Simulation summary

When Rb2Mg3S4 in Ibam is calculated with r²SCAN+rVV10, the hole effective mass along the c axis is 1.0 m_e, the hole effective mass along the a axis is 2.9 m_e and the hole effective mass along the b axis is 3.8 m_e. We ran DFT-r2SCAN on BaCo2S3 in Cmcm and found that its hole effective mass along the c axis is 0.88 m_e, its hole effective mass along the b axis is 3.5 m_e and its hole effective mass along the a axis is 5.2 m_e. When PdSO3 in P21/m is calculated with r²SCAN+rVV10, the hole eff. mass (18° from c) is 0.85 m_e, the hole effective mass along the b axis is 1.7 m_e and the effective hole mass along a direction tilted 18° from the normal to the b–c plane is 4.5 m_e. When RbPSeS2 in Immm is calculated with r²SCAN+rVV10, the hole effective mass along the a axis is 0.75 m_e, the hole effective mass along the c axis is 1.4 m_e and the hole effective mass along the b axis is 3.3 m_e. When Rb3HgCl5 in I4/mcm is calculated with r²SCAN+rVV10, the valence-band hole effective mass within the ab plane is 9.4 m_e and the hole effective mass along the c axis is 26 m_e. When double perovskite Sr2ScOsO6 is calculated with DFT-r2SCAN, the hole effective mass along the b axis is 1.4 m_e and the hole effective mass along the a axis is 1.4 m_e. When SrAu2S2 in I41/amd is calculated with r²SCAN+rVV10, the valence-band hole effective mass within the ab plane is 0.46 m_e and the hole effective mass along the c axis is 2.2 m_e. We ran r²SCAN+rVV10 on TaF5 in C2/c and found that its hole effective mass along the b axis is 15 m_e, its hole effective mass at 12° from the a axis is 19 m_e and its hole effective mass m_h* at 12° from the (001) normal is 36 m_e. We ran r²SCAN+rVV10 on C13H10BrNO2 in P-1 and found that its hole effective mass along the a axis is 1.6 m_e and its hole eff. mass (10° from [11−1]) is 45 m_e. We ran r²SCAN+rVV10 on NaOs2Br8 in P-1 and found that its effective hole mass along a direction tilted 14° from the normal to the b–c plane is 2.2 m_e, its hole effective mass m_h* at 12° from the (001) normal is 2.4 m_e and its hole effective mass at 15° from the b axis is 4.0 m_e. We ran r²SCAN+U on Li4FeSbO6 in C2 and found that its hole effective mass m_h* at 10° from the (001) normal is 4.6 m_e, its hole effective mass along the b axis is 4.8 m_e and its hole effective mass at 10° from the a axis is 9.0 m_e. When NaCr2CmO8 in I-4m2 is calculated with DFT-r2SCAN, the hole effective mass along the c axis is 3.4 m_e. When Zn3GeTe2F6 in C2 is calculated with DFT-r2SCAN, the hole effective mass along the c axis is 0.23 m_e and the hole effective mass along the b axis is 1.3 m_e. We ran r²SCAN+rVV10 on SrCa2PbBr8 in P2/m and found that its hole eff. mass (16° from [101]) is 0.66 m_e, its hole effective mass along the b axis is 1.5 m_e and its hole eff. mass (19° from [10−1]) is 2.8 m_e. When TlAg2SrCl8 in P2/m is calculated with r²SCAN+rVV10, the hole effective mass along the b axis is 1.6 m_e, the hole eff. mass (10° from [101]) is 7.2 m_e and the hole eff. mass (7° from [10−1]) is 39 m_e. We ran r²SCAN+rVV10 on KLiTl2Cl8 in I-4 and found that its valence-band hole effective mass within the ab plane is 4.0 m_e.